Computed values

* Fe4Co8Si3Ge (Pm-3m, no. 221): PET-OMat-S (machine-learned potential) incompressibility 182 GPa
* MgBe2Zn2S5 (11-20) (R3m, no. 160), d_slab = 3.7 Å: N12-SX calculated minimum direct band gap 4.500 eV